We ran GGA-PBEsol on neutral B at an interstitial site (B(i)) in Ni1 Ti2 (#225) (Ni-rich case, periodic cell with 24 atoms) and found that its defect formation energy is -0.95 eV.